DFT results

(0001) Ni3Sn-type UPt₃ surface, film thickness 5.0 Å | GGA-PBEsol | magnetic moment 0.37 μB per atom
Ta₈Nb₂C₅ (P1̄), neutral Ta on the Nb site (Ta_Nb), relative to the pure elements, supercell of 30 atoms | r2SCAN+SOC (remark: doubtful: it includes the strain energy of another functional's geometry) | formation energy -0.19 eV
TiMo5IrAg (Pmm2), Pt substituting for Ag, 1 in 4 | MACE-MPA-0 (machine-learned potential) | substitution energy -2.21 eV
Zr₃Ir₂RhAl₃ (P31m), neutral Al on the Ir site (Al_Ir), periodic cell with 27 atoms | HSE | density of states within about 0.4 eV of the Fermi level 0.406 states/eV per atom
SnClI (Pnma), Se substituting for Cl, 1 in 8 | HSE | calculated widest gap near the Fermi level 2.293 eV | calculated gap between filled and empty levels 0.000 eV | net spin moment of the cell 0.994 μB | largest spin moment on one atom 0.238 μB
SrTiSn₂O₆ (P4mm) | GGA-PBEsol | lattice constant a 3.954 Å | lattice constant c 8.220 Å | density 6.059 g/cm³ | mean distance to the nearest neighbour 2.070 Å | mean distance from Sr to its 12 nearest neighbours 2.793 Å
WO₂F₂ (Cmcm) | SG4 | calculated band gap 2.64 eV
stannite Cu₂CdSnSe₄ (I4̄2m), Nb-on-Cu substitution (Nb_Cu), 1 in every 8 substituted | HSE (remark: doubtful: the moment doesn't fit the electron count, so bands are partly filled on this k-mesh) | calculated gap between filled and empty levels 0.000 eV | net spin moment of the cell 0.750 μB | largest spin moment on one atom 0.886 μB